First-principles data

rev-vdW-DF2 on r2SCAN+rVV10 geometries gives the reaction In-O + H2 → In-H + H-O of one molecule with one In-O bond in a-InGaZnO₄ (avg. over 3 typical bond sites) (remark: the same calculation in r2SCAN+rVV10 missed its lab check on reaction energies; a learned potential made the glass; the search is unsure in glasses with a metal; reducing the cations instead may be far more favourable) a reaction energy (from the free gas and the empty glass, negative if favourable) of 1.22 eV.